W (space group Pm-3n), interstitial C, most stable site, C next to 5 W, C taken from CH4 with release of H2 by PBEsol on rescaled r2SCAN geometries (remark: the same calculation in r2SCAN missed its lab check on heats of solution) -> solution energy (without zero-point energy) 3.09 eV, solution energy (with zero-point energy from r2SCAN) 2.55 eV
reaction TiCpCl3* → TiCpCl2* + Cl* on Si-terminated C54-TiSi2(111) precovered with 7.3 CH3 per nm², cell cross-section 1.36 nm^2 by r2SCAN+rVV10//rev-vdW-DF2 (remark: the same calculation in rev-vdW-DF2 missed its lab check on clean surfaces' barriers; the barrier may be too high, as the path starts above the reactants' lowest state; the surface itself rearranges; counts from the reactant's rearranged layer; the top may be too high, as its layer is in a higher form than the reactant's; may include a further rebuilding of the surface) -> energy of the transition state relative to the gas-phase reactant 0.40 eV
single Ni adatom at a densely packed step edge of Au(100) by transition-state theory on r2SCAN+rVV10 (remark: this method missed its lab check on barriers; the prefactor is assumed, and may be tenfold off) -> rate per path of descending the step by exchange (25 °C) 9.5e+06 s⁻¹, rate per path of descending the step by exchange (100 °C) 1.3e+08 s⁻¹, rate per path of descending the step by exchange (250 °C) 2.6e+09 s⁻¹, rate per path of descending the step by exchange (400 °C) 1.4e+10 s⁻¹
formation of Zn(C₂H₅)* and C₂H₅* from Zn(C₂H₅)₂* on the (111) facet of Rh already carrying 5.0 C₂H₅* per nm², cell cross-section 1.01 nm^2 by harmonic transition-state theory on RPBE//rev-vdW-DF2 (remark: an adsorbed state may be short-lived; only a state on top of the layer, and a chemisorbed one may have been missed; the saddle has no imaginary mode on a rigid slab; getting through the layer probably has a higher barrier; the saddle is mainly another motion than the bond's breaking; may be too fast, as any rise to the separated fragments isn't counted; the reactant is unbound in this method, so this means little) -> log10 of the forward rate constant in s⁻¹ (200 °C) -2.7, log10 of the forward rate constant in s⁻¹ (300 °C) -0.3, log10 of the forward rate constant in s⁻¹ (400 °C) 1.4